Computed values

Compound; Symmetry; Case; Functional; Electron band mass [m₀]
CS14; R-3m; +3% isotropic strain within the (0001) plane; LDA; 0.75